Computed values

[HISS + one-dimensional multiphonon theory with HSE06 coupling] α-Al2O3 (R-3c), interstitial W, net spin 2 μB at charge +2 and 1 μB at charge +1 (remark: from an extrapolated curve; other routes probably dominate; depends on where the coupling is taken; such values missed their lab check badly, and real capture can be far faster): direct multiphonon capture cross-section at 300 K (electron capture at charge +2) = 1.6e-20 cm²
[DD-r2SCAN + one-dimensional multiphonon theory with HSE06 coupling] Si, Pt_{Si}–S_{Si}, total magnetic moment 1 μB for q = -1 and 0 μB for q = -2, metastable configuration at q = -1 (remark: it has rearranged away from the named sites; one charge is never the lowest (negative U); other routes probably dominate; such values missed their lab check badly, and real capture can be far faster): direct multiphonon capture cross-section at 300 K (electron capture at charge -1) = 9.5e-24 cm²
[DD-r2SCAN + one-dimensional multiphonon theory with HSE06 coupling] 3C-SiC (F-43m), Cr on Si's site, net spin 1 μB at charge +1 and 2 μB at charge 0 (remark: other routes probably dominate; such values missed their lab check badly, and real capture can be far faster): direct multiphonon capture cross-section at 300 K (hole capture at charge 0) = 4.5e-22 cm²
[HSE06 + one-dimensional multiphonon theory] β-Ga2O3, Zr_{Ga}–Vac_{Ga}, first Ga site 4-coordinate by O, mean 1.84 Å, second Ga site 4-coordinate by O, mean 1.84 Å, spin-only moments 2 μB (charge +2) and 1 μB (charge +1) (remark: the same atoms are lower as another defect; one charge is never the lowest (negative U); the pair isn't bound at some charges; the carrier changes its orbital on the way; one vibration describes it poorly; the host also self-traps holes; from an extrapolated curve; other routes probably dominate; the repulsion is overstated; such values missed their lab check badly, and real capture can be far faster): direct multiphonon capture cross-section at 300 K (hole capture at charge +1) = 8.2e-21 cm², direct multiphonon capture cross-section at 150 K (hole capture at charge +1) = 2.1e-22 cm², direct multiphonon capture cross-section at 450 K (hole capture at charge +1) = 4.6e-20 cm², direct multiphonon capture coefficient at 300 K (hole capture at charge +1) = 5e-14 cm³/s, activation energy of the capture cross-section near 300 K (hole capture at charge +1) = 0.12 eV
[HISS + one-dimensional multiphonon theory with HSE06 coupling] bixbyite In2O3, Ir_{In}, 6-fold O-coordinated In site, mean distance 2.18 Å, total magnetic moment 1 μB for q = +1 and 0 μB for q = 0 (remark: the carrier changes its orbital on the way; the host also self-traps holes; from an extrapolated curve; other routes probably dominate; such values missed their lab check badly, and real capture can be far faster): direct multiphonon capture cross-section at 300 K (hole capture at charge 0) = 5.2e-24 cm²
[DD-r2SCAN + one-dimensional multiphonon theory with HSE06 coupling] baddeleyite-type HfO2, Y_{Hf}–H_{i}, M_tot = 0 μ_B at q = 0, M_tot = 1 μ_B at q = -1 (remark: one charge is never the lowest (negative U); from an extrapolated curve; such values missed their lab check badly, and real capture can be far faster): direct multiphonon capture cross-section at 300 K (electron capture at charge 0) = 2.2e-14 cm²
[r2SCAN + one-dimensional multiphonon theory with HSE06 coupling] bixbyite Y2O3, Bi_{Y}, 6-fold O-coordinated Y site, mean distance 2.28 Å, total magnetic moment 0 μB for q = +2 and 1 μB for q = +1 (remark: one charge is never the lowest (negative U); from an extrapolated curve; other routes probably dominate; such values missed their lab check badly, and real capture can be far faster): direct multiphonon capture cross-section at 300 K (electron capture at charge +2) = 1.9e-21 cm²
[r2SCAN + one-dimensional multiphonon theory with HSE06 coupling] wurtzite GaN (P63mc), Ca on Ga's site next to a vacancy of Ga, net spin 1 μB at charge +1 and 0 μB at charge 0 (remark: the same atoms are lower as another defect; other routes probably dominate; such values missed their lab check badly, and real capture can be far faster): direct multiphonon capture cross-section at 300 K (electron capture at charge +1) = 1.2e-24 cm²
[HISS + one-dimensional multiphonon theory with HSE06 coupling] GaAs, Mg_{Ga}–H_{i}, total magnetic moment 1 μB for q = -1 and 0 μB for q = -2, metastable configuration at q = -1 (remark: one charge is never the lowest (negative U); the pair isn't bound at some charges; from an extrapolated curve; other routes probably dominate; such values missed their lab check badly, and real capture can be far faster): direct multiphonon capture cross-section at 300 K (electron capture at charge -1) = 2.4e-23 cm², direct multiphonon capture cross-section at 300 K (hole capture at charge -2) = 4.1e-14 cm²
[HISS + one-dimensional multiphonon theory with HSE06 coupling] rutile (TiO2), Ir_{Ti}, M_tot = 3 μ_B at q = +2, M_tot = 2 μ_B at q = +1 (remark: depends on the cell's size; the host also self-traps holes; other routes probably dominate; such values missed their lab check badly, and real capture can be far faster): direct multiphonon capture cross-section at 300 K (hole capture at charge +1) = 1.8e-19 cm²
[HSE06 + one-dimensional multiphonon theory] baddeleyite (ZrO2), substitutional vanadium on the Zr site, M_tot = 1 μ_B at q = +2, M_tot = 0 μ_B at q = +1 (remark: the same atoms are lower as another defect; the host also self-traps holes; such values missed their lab check badly, and real capture can be far faster): direct multiphonon capture cross-section at 300 K (hole capture at charge +1) = 3.8e-19 cm², direct multiphonon capture cross-section at 150 K (hole capture at charge +1) = 1.9e-20 cm², direct multiphonon capture cross-section at 450 K (hole capture at charge +1) = 1.7e-18 cm², direct multiphonon capture coefficient at 300 K (hole capture at charge +1) = 2.4e-12 cm³/s, activation energy of the capture cross-section near 300 K (hole capture at charge +1) = 0.11 eV
[r2SCAN + one-dimensional multiphonon theory with HSE06 coupling] cubic Sc2O3 (No. 206), F_{O}, M_tot = 0 μ_B at q = +1, M_tot = 1 μ_B at q = 0 (remark: from an extrapolated curve; other routes probably dominate; such values missed their lab check badly, and real capture can be far faster): direct multiphonon capture cross-section at 300 K (electron capture at charge +1) = 7.9e-19 cm²
[DD-r2SCAN + one-dimensional multiphonon theory with HSE06 coupling] alpha-quartz SiO2, P_{Si}–P_{Si}, M_tot = 1 μ_B at q = +1, M_tot = 0 μ_B at q = 0 (remark: one charge is never the lowest (negative U); one vibration describes it poorly; other routes probably dominate; such values missed their lab check badly, and real capture can be far faster): direct multiphonon capture cross-section at 300 K (electron capture at charge +1) = 1.2e-19 cm²
[HISS + one-dimensional multiphonon theory with HSE06 coupling] tetragonal TiSrO3 (No. 140), Ag_{Ti}, M_tot = 1 μ_B at q = -2, M_tot = 0 μ_B at q = -3 (remark: depends on the cell's size; may include a distortion of the host itself; such values missed their lab check badly, and real capture can be far faster): direct multiphonon capture cross-section at 300 K (electron capture at charge -2) = 8.1e-16 cm²